regular Si-O bond near the interface of SiO2 on Si(001), 0.7 Å into the amorphous SiO2 from interface 1, total charge 0, reaction: among the atoms of Si-O + H2, a step that breaks H-H and forms Si-H and O-H
functional: r2SCAN+rVV10
remark: one path at one site in one model; not checked against measurements
reaction energy (final less initial state): 1.70 eV

C dangling bond (three Si back bonds) near the interface of SiO2 with the polar faces of 4H-SiC, 0.8 Å into the 4H-SiC from interface 2, the C face, (000-1), of 4H-SiC against SiO2, total charge +1, reaction: C-H + H in a bond of the channel → bare C + H2
functional: HISS
remark: one path at one site in one model; an end point may not be fully relaxed; the path dips below its start; the same calculation in HSE06 missed its lab check
reaction energy (final less initial state): 1.90 eV

threefold-coordinated As with a dangling bond, bonded to one As, one Ga and one In, near the interface of Al2O3 on the As-terminated In0.5Ga0.5As(001) surface, 1.4 Å into the In0.5Ga0.5As from interface 2, the lower As-terminated (001) face of In0.5Ga0.5As against Al2O3, total charge 0, reaction: among the atoms of As• + HCl, a step that breaks As-H and forms As-H
functional: r2SCAN
remark: one path at one site in one model; not checked against measurements
reaction energy (final less initial state): -0.12 eV

unsaturated bond on a Si atom bonded to three other Si atoms, close to the interface of HfSiO4 on Si(001), 0.5 Å into the Si from interface 2, the lower (001) face of Si against HfSiO4, total charge +1, reaction: Si-H + H on an anion → bare Si + H2
functional: r2SCAN
remark: one path at one site in one model; the H2 is bound to the site; the end is hardly a minimum; the reactants have a lower arrangement; the same calculation in HSE06 missed its lab check
reaction energy (final less initial state): 1.05 eV

N dangling bond (backed by two Si) near the interface of Si3N4 on the polar faces of GaN, 1.8 Å into the amorphous Si3N4 from interface 2, the N face, (000-1), of GaN against Si3N4, total charge +1, reaction: among the atoms of N-H + H on an anion, a step that breaks N-H, N-Si and N-H and forms N-H, N-Si and N-H
functional: r2SCAN
remark: one path at one site in one model; not checked against measurements
reaction energy (final less initial state): -0.99 eV

ordinary oxygen site in the vicinity of the interface of amorphous HfO2 on amorphous InGaZnO4, 3.3 Å into the amorphous HfO2 from interface 2, total charge +1, reaction: O-H → H on another O, sought towards the channel's middle
functional: HISS
remark: one path at one site in one model; the reactants have a lower arrangement; the products have a lower arrangement; not checked against measurements
reaction energy (final less initial state): -0.13 eV

oxygen vacancy near the a-Al2O3/a-InGaZnO4 interface, 6.4 Å into the amorphous InGaZnO4 from interface 1, total charge 0, reaction: the O vacancy + H2 → 2 H on its cations
functional: HISS
remark: one path at one site in one model; an end point may not be fully relaxed; not checked against measurements
reaction energy (final less initial state): 0.39 eV

Si DB (back bonds: 2 Ge, 1 Si) near the HfO2/SiO2/Si0.75Ge0.25(001) interface (Si0.75Ge0.25 pseudomorphic to Si), 0.6 Å into the Si0.75Ge0.25 from interface 4, the lower (001) face of Si0.75Ge0.25 against SiO2, total charge 0, reaction: Si-H + H′2 → Si-H′ + HH′
functional: HSE06
remark: one path at one site in one model; this method missed its lab check
reaction energy (final less initial state): 0.00 eV

host In-O bond close to the interface of an amorphous SiO2 film on amorphous InGaZnO4, 1.8 Å into the amorphous InGaZnO4 from interface 1, total charge 0, reaction: among the atoms of In-O + HF, a step that breaks In-O, In-O, Zn-O, Zn-F, Zn-O and O-H and forms In-O, In-F, Zn-O, Zn-O and O-H
functional: HSE06
remark: one path at one site in one model; may include a change elsewhere in the stack; not checked against measurements
reaction energy (final less initial state): -0.14 eV

an N dangling bond (backed by two Si) near the interface of Si3N4 on the polar faces of Al0.25Ga0.75N, 1.8 Å into the amorphous Si3N4 from interface 2, the N face, (000-1), of Al0.25Ga0.75N against Si3N4, total charge 0, reaction: among the atoms of N• + H2, a step that breaks N-H and N-H and forms N-Si, N-H and Si-H
functional: LC-ωPBE
remark: one path at one site in one model; the dangling bond's spin starts on another atom; the products have a lower arrangement; not checked against measurements
reaction energy (final less initial state): 2.19 eV

N dangling bond (backed by three Ga) near the interface of Al2O3 on GaN(0001), 1.0 Å into the GaN from interface 2, the N face, (000-1), of GaN against Al2O3, total charge +1, reaction: among the atoms of N-H + H on an anion, a step that breaks N-H, O-H, Al-O, Al-O and Al-O and forms N-H, O-Al and O-H
functional: r2SCAN
remark: one path at one site in one model; the reactants have a lower arrangement; not checked against measurements
reaction energy (final less initial state): -0.64 eV